Simulation summary

r2SCAN+U predicts that triclinic Li2FeIn(P2O7)2 (space group P1) has an electron effective mass mn* (density of states) of 37 mₑ, an effective density of states in the conduction band at room temperature of 5.6e+21 cm⁻³, an energy of the next same-spin conduction band above the lowest conduction band of 0.00 eV, an effective mass of a hole (m*h) of 25 mₑ, a density of states effective mass of holes of 14 mₑ and a VB effective density of states at room temperature of 1.4e+21 cm⁻³.

r²SCAN gives orthorhombic WNi2Pd5 (space group Pbam) a ΔEf of -0.01 eV/atom.

r²SCAN gives tetragonal Ra2AgScO4 (space group P4/mmm) a ⟨q_Bader⟩(Ag) of 0.30 e, a ⟨q_Bader⟩(Ra) of 1.55 e, a ⟨q_Bader⟩(Sc) of 2.07 e and a ⟨q_Bader⟩(O) of -1.37 e.

r²SCAN predicts that monoclinic Y6Cu2S (space group P21/c) has a magnetization M of 0.16 Bohr magnetons per atom.

r2SCAN+U gives monoclinic V2(SO4)3 (space group C2/c) a magnetization M of 0.24 Bohr magnetons per atom.

r2SCAN+rVV10 gives Hg4AsI5 (space group Cmce) a calculated min. direct gap (incl. SOC) of 1.19 eV.

r2SCAN+rVV10 predicts that monoclinic Y3In2Te6 (space group C2/m) has an EFG Vzz (In) of -0.14 ×10²¹ V/m², an indium electric field gradient (EFG) asymmetry parameter of 0.54, an abs(CQ) for In of 2.69 MHz and a maximum indium nuclear quadrupole resonance (NQR) frequency of 0.438 MHz.

r²SCAN gives monoclinic KGdP2O7·2H2O (space group P21/c) a magnetization M of 0.41 Bohr magnetons per atom.

r2SCAN+rVV10 gives tetragonal Rb2HgSnSe4 (space group I-42m) an effective mass of electrons in the (001) plane of 0.62 mₑ and a me*[001] of 0.23 mₑ.

r2SCAN+U predicts that trigonal TlCrWO6 (space group P312) has an average electron effective mass of 0.87 mₑ.

r²SCAN predicts that trigonal SrLaAg2Ge2 (space group P-3m1) has a L* value of 75, a colour parameter a* of 2, a colour coordinate b* of 12 and a CIELAB chroma of 12.

r2SCAN+rVV10 predicts that monoclinic BaTh2S5 (space group P21/c) has a slope of Eg versus pressure of -27.7 meV/GPa, a calculated derivative of the band gap with respect to ln V of 1.95 eV, a calculated direct-gap volume deformation potential aV of 1.95 eV and a bulk modulus of elasticity of 70.2 GPa.

r2SCAN+rVV10 predicts that tetragonal Sr2SnBiN (space group P4/mmm) has a width of the hyperbolic frequency range of 0.00 eV and an average interband dielectric loss factor ε″ over the 800–2500 nm band of 27.

r²SCAN predicts that Sn-119 Mossbauer data on tetragonal La4Sn2O (space group I4/mmm) has an isomer shift at Sn nuclei (CaSnO3 or SnO2 standard) of 1.83 mm/s, a tin quadrupole splitting Δ of 0.33 mm/s, an EFG Vzz (Sn) of -3.93 ×10²¹ V/m² and a tin electric field gradient (EFG) asymmetry parameter of 0.00.

r2SCAN+rVV10 gives triclinic C17H15NO3 (space group P-1) a calculated minimum direct band gap of 2.58 eV.

r2SCAN shifted to the HSE06 gap gives orthorhombic SrTaO2N (space group Pmc21) a refractive index along the a axis at 589 nm of 2.25, a refractive index at 589 nm for light polarized along b of 2.50 and an index of refraction for c-polarized light (589 nm) of 2.72.